First-principles data

a hydrogen-like model (on r2SCAN's band mass) predicts that the Li interstitial in Cd3Te4Zn [I-42m] (remark: a hydrogen-like estimate) has a donor level below the CBM of 0.01 eV and a depth of the deepest CTL from the closest band edge of 0.01 eV. a hydrogen-like model (on r2SCAN's band mass) gives Li on the Ni site in NiSi64 [R-3m] (remark: a hydrogen-like estimate) a donor level below the CBM of 0.05 eV and a depth of the deepest CTL from the closest band edge of 0.05 eV. r2SCAN+rVV10, against HSE06's band edges predicts that Au on the Mg site in CdMg2S2Se [Cmc2_1] has a donor level below the CBM of 2.85 eV, an acceptor level above the VBM of 1.44 eV and a depth of the deepest CTL from the closest band edge of 1.44 eV. r2SCAN, against HSE06's band edges gives vanadium on the In site in AlInP2 [P-4m2] a donor level below the CBM of 1.96 eV, an acceptor level above the VBM of 1.79 eV and a depth of the deepest CTL from the closest band edge of 0.48 eV. r2SCAN, against HSE06's band edges predicts that Sb on the W site in N3WY [C2/c] has a donor level below the CBM of 2.00 eV, an acceptor level above the VBM of 1.38 eV and a depth of the deepest CTL from the closest band edge of 1.38 eV. a hydrogen-like model (on r2SCAN's band mass) predicts that the Cl interstitial in Ge64Pd [R-3m] (remark: a hydrogen-like estimate) has a donor level below the CBM of 0.00 eV and a depth of the deepest CTL from the closest band edge of 0.00 eV. r2SCAN, against HSE06's band edges predicts that Fe on the Ga site in AlGa3N4 [Cm] has a donor level below the CBM of 3.05 eV, an acceptor level above the VBM of 3.23 eV and a depth of the deepest CTL from the closest band edge of 0.68 eV. r2SCAN, against HSE06's band edges gives Co on the Al site in B3 AlP a donor level below the CBM of 1.87 eV, an acceptor level above the VBM of 0.88 eV, a depth of the deepest CTL from the closest band edge of 0.88 eV, a defect luminescence band maximum of 1.17 eV and a defect capture barrier Eb (classical) of 1.38 eV. r2SCAN, against HSE06's band edges gives an O interstitial in HfO8Zr3 [I-42m] a donor level below the CBM of 4.66 eV, an acceptor level above the VBM of 2.23 eV and a depth of the deepest CTL from the closest band edge of 2.23 eV. a hydrogen-like model (on r2SCAN's band mass) gives a Cu interstitial in α-CuInSe2 (remark: a hydrogen-like estimate) a donor level below the CBM of 0.00 eV and a depth of the deepest CTL from the closest band edge of 0.00 eV. r2SCAN, against HSE06's band edges gives Mn on the Si site in CdP4Si2Zn [I-4] a donor level below the CBM of 1.64 eV, an acceptor level above the VBM of 0.83 eV and a depth of the deepest CTL from the closest band edge of 0.83 eV. r2SCAN, against HSE06's band edges gives Nd on the Ti site in In2O5Ti [Pnma] a donor level below the CBM of 2.49 eV, an acceptor level above the VBM of 1.20 eV and a depth of the deepest CTL from the closest band edge of 1.20 eV. r2SCAN, against HSE06's band edges gives N on the O site in Mg6NiO8 [Fm-3m] a donor level below the CBM of 1.88 eV, an acceptor level above the VBM of 2.60 eV, a depth of the deepest CTL from the closest band edge of 1.31 eV, a defect luminescence band maximum of 1.85 eV and a defect capture barrier Eb (classical) of 1.13 eV. r2SCAN, against HSE06's band edges predicts that As on the S site in Ag2HgS3SeSi [Cm] has a donor level below the CBM of 1.32 eV, an acceptor level above the VBM of 0.85 eV and a depth of the deepest CTL from the closest band edge of 0.49 eV. r2SCAN, against HSE06's band edges predicts that Sb on the Hf site in CHf2N4 [P-3m1] has a donor level below the CBM of 2.24 eV, an acceptor level above the VBM of 1.48 eV, a depth of the deepest CTL from the closest band edge of 1.48 eV, a defect luminescence band maximum of 1.33 eV and a defect capture barrier Eb (classical) of 0.60 eV. r2SCAN, against HSE06's band edges gives interstitial Be in β-FeP4 [C2/c] a donor level below the CBM of 0.58 eV and a depth of the deepest CTL from the closest band edge of 0.58 eV. r2SCAN, against HSE06's band edges gives Mg on V's site in scheelite-type ScVO4 [I41/a] a donor level below the CBM of 3.08 eV, an acceptor level above the VBM of 1.30 eV and a depth of the deepest CTL from the closest band edge of 1.79 eV. r2SCAN, against HSE06's band edges predicts that the Mg interstitial in GaLa3O6 [Cmc2_1] has a donor level below the CBM of 1.72 eV and a depth of the deepest CTL from the closest band edge of 1.72 eV. r2SCAN+rVV10, against HSE06's band edges gives interstitial Cl in Sb3AsTe6 [P21/m] a donor level below the CBM of 0.32 eV, an acceptor level above the VBM of 0.03 eV and a depth of the deepest CTL from the closest band edge of 0.03 eV. a hydrogen-like model (on r2SCAN's band mass) predicts that the F interstitial in Ca6Ge2O [P2_1/c] (remark: a hydrogen-like estimate) has a donor level below the CBM of 0.01 eV and a depth of the deepest CTL from the closest band edge of 0.01 eV. r2SCAN, against HSE06's band edges predicts that C on N's site in GaAl3N4 [Pm] has a donor level below the CBM of 4.14 eV, a depth of the deepest CTL from the closest band edge of 1.66 eV, an acceptor level above the VBM of 1.66 eV, a defect capture barrier Eb (classical) of 2.21 eV and a photon energy at the acceptor emission maximum of 2.54 eV. r2SCAN, against HSE06's band edges gives the K interstitial in MgS2Zn [P-4m2] a donor level below the CBM of 0.89 eV, an acceptor level above the VBM of 3.28 eV and a depth of the deepest CTL from the closest band edge of 0.89 eV. r2SCAN, against HSE06's band edges predicts that F on O's site in SiO2 [Pm-3m] has a donor level below the CBM of 2.93 eV, a depth of the deepest energy level introduced by fluorine of 2.93 eV and an acceptor level above the VBM of 5.32 eV. r2SCAN, against HSE06's band edges gives Sn on the S site in Ga2SSi [I-42d] a donor level below the CBM of 1.48 eV, an acceptor level above the VBM of 0.94 eV and a depth of the deepest CTL from the closest band edge of 0.94 eV.